Simulation summary

Within r²SCAN+rVV10, Zr2BrCl3 (space group P-6m2) is found to have a hole mass (in the ab plane) of 0.46 m_e.
Within r²SCAN+rVV10, Ra3PbS4 (space group Pmmm) is found to have a hole mass (along b) of 0.48 m_e, a hole mass (along c) of 0.97 m_e and a hole mass (along a) of 1.4 m_e.
NbIBr₃ (space group Immm) was studied in r²SCAN+rVV10, where its hole mass (along a) equals 2.4 m_e, its hole mass (along c) equals 8.9 m_e and its hole mass (along b) equals 17 m_e.
Within r²SCAN+rVV10, InPS₄ (space group C2/m) is found to have a hole mass (at 17° from the normal to the bc plane) of 0.68 m_e, a hole mass (along b) of 1.1 m_e and a hole mass (at 17° from c) of 3.3 m_e.